First-principles data

formula; space group; system; experiment; method; remark; result
geikielite (MgTiO3); -; temperature: 300; thermal conductivity 6.7 W/(m K) (ceramic, 298 K, 1.7% porosity); HSE06; -; "lattice thermal conductivity in its best direction at 300 K by the Boltzmann equation in HSE06 11.46 W/(m K); mean lattice thermal conductivity with one isotope of each element at 300 K by the Boltzmann equation in HSE06 11.26 W/(m K); share of the heat-carrying phonons' scattering that is by four-phonon collisions at 300 K by the Boltzmann equation in HSE06 4.5 %; free path beyond which half of the heat is carried at 300 K by the Boltzmann equation in HSE06 43.5 nm; lattice thermal conductivity along a at 300 K by the Boltzmann equation in HSE06 11.46 W/(m K); lattice thermal conductivity along b at 300 K by the Boltzmann equation in HSE06 11.46 W/(m K)"
ScSe2; C2/m, No. 12; temperature: 300; -; HSE06; -; "lattice thermal conductivity in its best direction at 300 K by the Boltzmann equation in HSE06 8.13 W/(m K); mean lattice thermal conductivity with one isotope of each element at 300 K by the Boltzmann equation in HSE06 6.01 W/(m K); share of the heat-carrying phonons' scattering that is by four-phonon collisions at 300 K by the Boltzmann equation in HSE06 9.0 %; free path beyond which half of the heat is carried at 300 K by the Boltzmann equation in HSE06 30.5 nm; lattice thermal conductivity along a at 300 K by the Boltzmann equation in HSE06 2.68 W/(m K); lattice thermal conductivity along b at 300 K by the Boltzmann equation in HSE06 8.13 W/(m K)"
ZnBeSi2N4; I-4, No. 82; -; -; HSE06; -; lattice thermal conductivity in its best direction at 300 K by the Boltzmann equation in HSE06 62.18 W/(m K)
defect chalcopyrite CdGa2Te4; -; temperature: 300; -; HSE06; -; "lattice thermal conductivity in its best direction at 300 K by the Boltzmann equation in HSE06 4.11 W/(m K); mean lattice thermal conductivity with one isotope of each element at 300 K by the Boltzmann equation in HSE06 3.65 W/(m K); share of the heat-carrying phonons' scattering that is by four-phonon collisions at 300 K by the Boltzmann equation in HSE06 10.1 %; free path beyond which half of the heat is carried at 300 K by the Boltzmann equation in HSE06 95.2 nm; lattice thermal conductivity along a at 300 K by the Boltzmann equation in HSE06 3.33 W/(m K); lattice thermal conductivity along b at 300 K by the Boltzmann equation in HSE06 3.33 W/(m K)"
CuV2O6; P-1, No. 2; temperature: 300; -; HSE06; without scattering by spins; "lattice thermal conductivity in its best direction at 300 K by the Boltzmann equation in HSE06 5.79 W/(m K); mean lattice thermal conductivity with one isotope of each element at 300 K by the Boltzmann equation in HSE06 4.13 W/(m K); lattice thermal conductivity along a at 300 K by the Boltzmann equation in HSE06 5.51 W/(m K); lattice thermal conductivity along b at 300 K by the Boltzmann equation in HSE06 3.98 W/(m K); lattice thermal conductivity along c at 300 K by the Boltzmann equation in HSE06 3.52 W/(m K)"
InGeO3; P-31m, No. 162; -; -; HSE06; -; "lattice thermal conductivity in its best direction at 300 K by the Boltzmann equation in HSE06 22.07 W/(m K); rise in the lattice thermal conductivity in HSE06 at 300 K with one isotope of each element 0.92 %"
ordered Sn0.5Si0.5O2; I-4, No. 82; -; -; HSE06; -; lattice thermal conductivity in its best direction at 300 K by the Boltzmann equation in HSE06 2.92 W/(m K)
GaGeO3; P-31m, No. 162; -; -; HSE06; -; lattice thermal conductivity in its best direction at 300 K by the Boltzmann equation in HSE06 28.71 W/(m K)
Cu2MgSiSe2S2; C2, No. 5; -; -; HSE06; -; lattice thermal conductivity in its best direction at 300 K by the Boltzmann equation in HSE06 4.49 W/(m K)
Zn3BeS4; R3m, No. 160; -; -; HSE06; -; lattice thermal conductivity in its best direction at 300 K by the Boltzmann equation in HSE06 17.42 W/(m K)
calcite-type GaBO3; -; -; -; HSE06; -; lattice thermal conductivity in its best direction at 300 K by the Boltzmann equation in HSE06 15.87 W/(m K)
SiTe; Cmc21, No. 36; temperature: 300; -; HSE06+D3; -; "lattice thermal conductivity in its best direction at 300 K by the Boltzmann equation in HSE06 13.67 W/(m K); mean lattice thermal conductivity with one isotope of each element at 300 K by the Boltzmann equation in HSE06 9.64 W/(m K); share of the heat-carrying phonons' scattering that is by four-phonon collisions at 300 K by the Boltzmann equation in HSE06 10.7 %; free path beyond which half of the heat is carried at 300 K by the Boltzmann equation in HSE06 23.3 nm; lattice thermal conductivity along a at 300 K by the Boltzmann equation in HSE06 11.49 W/(m K); lattice thermal conductivity along b at 300 K by the Boltzmann equation in HSE06 2.05 W/(m K)"
scheelite-type HfGeO4; -; -; -; HSE06; -; lattice thermal conductivity in its best direction at 300 K by the Boltzmann equation in HSE06 13.75 W/(m K)
Ho2CdTe4; Fd-3m, No. 227; temperature: 300; -; HSE06; -; "lattice thermal conductivity in its best direction at 300 K by the Boltzmann equation in HSE06 2.08 W/(m K); mean lattice thermal conductivity with one isotope of each element at 300 K by the Boltzmann equation in HSE06 2.09 W/(m K); share of the heat-carrying phonons' scattering that is by four-phonon collisions at 300 K by the Boltzmann equation in HSE06 14.4 %; free path beyond which half of the heat is carried at 300 K by the Boltzmann equation in HSE06 105.1 nm; lattice thermal conductivity along a at 300 K by the Boltzmann equation in HSE06 2.08 W/(m K); lattice thermal conductivity along b at 300 K by the Boltzmann equation in HSE06 2.08 W/(m K)"
Tm3Au3Sb4; I-43d, No. 220; -; -; HSE06; -; lattice thermal conductivity in its best direction at 300 K by the Boltzmann equation in HSE06 1.29 W/(m K)
ScCrTeO6; P321, No. 150; temperature: 300; -; HSE06; without scattering by spins; "lattice thermal conductivity in its best direction at 300 K by the Boltzmann equation in HSE06 13.78 W/(m K); mean lattice thermal conductivity with one isotope of each element at 300 K by the Boltzmann equation in HSE06 13.66 W/(m K); lattice thermal conductivity along a at 300 K by the Boltzmann equation in HSE06 13.78 W/(m K); lattice thermal conductivity along b at 300 K by the Boltzmann equation in HSE06 13.78 W/(m K); lattice thermal conductivity along c at 300 K by the Boltzmann equation in HSE06 12.81 W/(m K)"